Simulation summary

Formula & Case & Method & Remark & Zero-point correction to the transition-state energy (relative to the separated reactants) [eV] \\
\hline
β-Si3N4(0001) with 6.0 NH2 and 6.0 NH per nm² & etch step (*N)2(*NH)Si(OCH3) + HCl(g) → (*N)2(*NH)SiCl + CH3OH(g) (HCl replacing OCH3), 1.50 nm² cell & r2SCAN+rVV10 & the saddle may be that of another motion & 0.09 \\